lone Sn adatom at a step of Cu(100) whose edge runs along a close-packed row; DFT (PBEsol) (remark: the same calculation in r2SCAN+rVV10 missed its lab check on metal adatoms); adsorption energy at the step's foot, from the free atom (negative if bound) -4.523 eV
single Ti atom adsorbed at an A-type, square-microfaceted step of Co(0001); RPBE (remark: the same calculation in r2SCAN+rVV10 missed its lab check on metal adatoms); adsorption energy at the step's foot, from the free atom (negative if bound) -5.365 eV
single Al adatom at a B-type step on Al(111) with Mg in every other edge site; r2SCAN+rVV10 (remark: this method missed its lab check on metal adatoms; the added element's arrangement is assumed); adsorption energy at the step's foot, from the free atom (negative if bound) -3.330 eV